DFT results

* Sr2Ti2AsSbOF2 (space group I4mm): DFT-PBEsol density of states within about 0.4 eV of the Fermi level 0.380 states/eV per atom
* Cd2Hg2SSe3 (space group R3m): DFT-r2SCAN lattice constant a 4.316 Å, lattice constant c 42.25 Å
* PdSeS (space group P3m1): rMS-RPBEl density of states within about 0.4 eV of the Fermi level 0.328 states/eV per atom
* TiV2 (space group P63/mmc), (10-10) surface, 13.0 Å film: SOGGA density of states within about 0.2 eV of the Fermi level 1.739 states/eV per atom